Calculated properties

## Al2GaSiSr [P-3m1]
DFT-r2SCAN results
N(E) within ~0.2 eV of EF: 0.290 states/eV per atom

## FeB-type SiTi (001) surface, 7.4 Å thick
DFT-PBE results
N(E) within ~0.2 eV of EF: 1.031 states/eV per atom